According to HSE06, near-interface H interstitial in GeO2/Ge(001) (0.3 Å into the amorphous GeO2 from interface 1, bonded to 1 O at charge +1, bonded to 1 Ge at charge -1) (remark: one site in one model; one charge is only metastable; includes a wider rearrangement of the stack; the H stays a proton, with its electrons on the stack's own atoms; not converged with the cell's size; this method missed its lab check; includes rebonding) has an ε_vert(0→-1) − EV(Ge) of 0.53 eV, an E(q = -1, geometry of q = 0) − E(q = -1, relaxed geometry) of 0.62 eV and a ΔQ between the relaxed geometries of charge states 0 and -1 of 24.3 amu^½ Å.

At the HSE06 level, a germanium vacancy (V_Ge) in the vicinity of the Ge(001)-SiO2 interface (4.9 Å into the Ge from interface 1, at a site bonded to 4 Ge) (remark: one site in one model; not converged with the cell's size; this method missed its lab check) shows an ε_vert(-1→-2) − EV(Ge) of 0.51 eV, an E(q = -2, geometry of q = -1) − E(q = -2, relaxed geometry) of 0.23 eV, an ε_vert(-2→-1) − EV(Ge) of 0.12 eV, an E(q = -1, geometry of q = -2) − E(q = -1, relaxed geometry) of 0.16 eV and a ΔQ between the relaxed geometries of charge states -1 and -2 of 5.6 amu^½ Å.

At the HSE06 level, near-interface H interstitial in Al2O3/Ge(001) (0.9 Å into the amorphous Al2O3 from interface 1, the upper (001) face of Ge against Al2O3, bonded to 1 O at charge +1, bonded to 1 O at charge -1) (remark: one site in one model; one charge is only metastable; includes a wider rearrangement of the stack; the H stays a proton, with its electrons on the stack's own atoms; this method missed its lab check) shows an ε_vert(0→-1) − EV(Ge) of 0.38 eV, an E(q = -1, geometry of q = 0) − E(q = -1, relaxed geometry) of 0.46 eV and a ΔQ between the relaxed geometries of charge states 0 and -1 of 4.5 amu^½ Å.